First-principles data

K2Pb2O3 (I213), F substituting for O, 1 in 12
functional: r2SCAN
computed widest gap near the Fermi level: 1.266 eV
computed gap between filled and empty levels: 0.000 eV

ScBi3S6 (P21/m), neutral Bi-on-Sc antisite, 40-atom cell, from the pure elements
functional: HSE06
remark: doubtful: it includes the strain energy of another functional's geometry
defect formation energy: 4.0 eV